Simulation summary

## GaAl₃P₄ (P4̄3m), Sb substituting for Al, an ordered alloy
r²SCAN with HSE06 band edges results
highest stable defect charge state: 2 e
lowest stable charge state: 0.00 e

## Al₂SbAs (P4̄m2), Si substituting for Al, an ordered alloy
r²SCAN+rVV10 with HSE06 band edges results
remark: this method missed its lab check
highest stable defect charge state: 1 e
lowest stable charge state: 0.00 e

## tetragonal BaTiO₃, Ca substituting for Ti
DD-RSH-CAM results
remark: the perfect host is probably unstable at 0 K; a further charge may be stable
highest stable defect charge state: 0.00 e
lowest stable charge state: -2 e

## Ga₃AlP₄ (P4̄3m), Se substituting for P, an ordered alloy
DD-RSH-CAM results
remark: a further charge may be stable; this method missed its lab check
highest stable defect charge state: 1 e
lowest stable charge state: 0.00 e

## BiSbTe3 (P2/m), Ti on Sb's site, an ordered alloy
r²SCAN+rVV10 with HSE06 band edges results
remark: this method missed its lab check
highest stable defect charge state: 1 e
lowest stable charge state: 0.00 e

## stibnite Sb₂S₃ (Pnma), Mg interstitial
r²SCAN+rVV10 with HSE06 band edges results
remark: a further charge may be stable; a lower state may be missing
highest stable defect charge state: 2 e
lowest stable charge state: 0.00 e

## Pb₂ZrTiO₆ (R3m), Cu substituting for Ti
HSE06 results
remark: this method missed its lab check
highest stable defect charge state: 1 e
lowest stable charge state: -3 e

## Mg3CdTe4 (P-43m), Sn on Mg's site, an ordered alloy
DD-RSH-CAM results
highest stable defect charge state: 2 e